Computed values

r2SCAN gives BN in the cubic F-43m structure with 1.56% of the N atoms replaced by S (1.3×10²¹ cm⁻³) (regularly spaced neutral dopants, constrained to the pristine r2SCAN cell, no SO coupling) (remark: the same calculation in HSE06 missed its lab check) a calculated change in the band gap on doping (between the host-like band edges) of -0.144 eV.
LAK on r2SCAN geometries predicts that GaN (P63mc) at a doping level of 1.2×10²¹ cm⁻³ (2.78% substitution of Ga by Hf) (regularly spaced neutral dopants, constrained to the pristine r2SCAN cell, no SO coupling) (remark: the same calculation in HSE06 missed its lab check) has a calculated change in the band gap on doping (between the host-like band edges) of 0.050 eV.
HSE06 on r2SCAN geometries predicts that SiGe:Be (F-43m, [Be] = 1.5×10²¹ cm⁻³, 6.25% of the Ge sublattice) (ordered alloy, periodically repeated neutral dopants, lattice constants fixed at the undoped r2SCAN values, no SOC) (remark: this method missed its lab check) has a calculated change in the band gap on doping (between the host-like band edges) of -0.174 eV.
HSE06 on r2SCAN geometries predicts that Zn2SnO4 (P4122) with F on 3.12% of the O sites (1.5×10²¹ cm⁻³) (periodic array of neutral dopants, site beside 3 Zn and 1 Sn, at the undoped r2SCAN lattice, site symmetry 1, no spin-orbit coupling) (remark: this method missed its lab check; another form is close in energy, and other methods may prefer it) has a calculated change in the band gap on doping (between the host-like band edges) of -0.218 eV.
r2SCAN gives GaSb:S (F-43m, [S] = 1.1×10²¹ cm⁻³, 6.25% of the Sb sublattice) (neutral dopants in a periodic supercell, lattice constants fixed at the undoped r2SCAN+rVV10 values, without SOC) (remark: the same calculation in HSE06 missed its lab check) a calculated change in the band gap on doping (between the host-like band edges) of -0.314 eV.
LAK on r2SCAN geometries predicts that GaSb:S (F-43m, N_S = 5.5×10²⁰ cm⁻³, 3.12% of Sb sites) (neutral dopants in a periodic supercell, lattice constants fixed at the undoped r2SCAN+rVV10 values, without SOC) (remark: the same calculation in HSE06 missed its lab check) has a calculated change in the band gap on doping (between the host-like band edges) of -0.095 eV.
r2SCAN on r2SCAN+rVV10 geometries predicts that 2H-MoS2 (P63/mmc) with V on 3.12% of the Mo sites (5.8×10²⁰ cm⁻³) (bulk layered crystal, periodic array of neutral dopants, at the undoped r2SCAN+rVV10 lattice, no spin-orbit coupling) (remark: the same calculation in HSE06 missed its lab check) has a calculated change in the band gap on doping (between the host-like band edges) of -0.038 eV.
LAK on r2SCAN geometries predicts that wurtzite CdS (P63mc) with an Cl-for-S substitution level of 1.39%, 2.8×10²⁰ per cm³ (neutral dopants in a periodic supercell, lattice constants fixed at the undoped r2SCAN+rVV10 values, without SOC) (remark: the same calculation in HSE06 missed its lab check) has a calculated change in the band gap on doping (between the host-like band edges) of -0.017 eV.
r2SCAN predicts that GaSb:B (F-43m, N_B = 5.5×10²⁰ cm⁻³, 3.12% of Ga sites) (neutral dopants in a periodic supercell, lattice constants fixed at the undoped r2SCAN+rVV10 values, without SOC) (remark: the same calculation in HSE06 missed its lab check; other states lie between the host-like edges) has a calculated change in the band gap on doping (between the host-like band edges) of -0.074 eV.
r2SCAN predicts that SiGe:Mg (F-43m, N_Mg = 7.3×10²⁰ cm⁻³, 3.12% of Si sites) (ordered alloy, periodically repeated neutral dopants, lattice constants fixed at the undoped r2SCAN values, no SOC) (remark: the same calculation in HSE06 missed its lab check) has a calculated change in the band gap on doping (between the host-like band edges) of -0.202 eV.
TASK on r2SCAN geometries predicts that GaP:S (F-43m, [S] = 1.5×10²¹ cm⁻³, 6.25% of the P sublattice) (regularly spaced neutral dopants, constrained to the pristine r2SCAN cell, no SO coupling) (remark: the same calculation in HSE06 missed its lab check) has a calculated change in the band gap on doping (between the host-like band edges) of 0.019 eV.
LAK on r2SCAN geometries gives oxygen-doped GaAlAs2 (P-4m2) containing 3.4×10²⁰ cm⁻³ of substitutional O_As (1.56% of that sublattice) (ordered alloy, periodic array of neutral dopants, at the undoped r2SCAN lattice, site symmetry mm2, no spin-orbit coupling) (remark: not checked against measurements; another form is close in energy, and other methods may prefer it; other states lie between the host-like edges) a calculated change in the band gap on doping (between the host-like band edges) of 0.092 eV.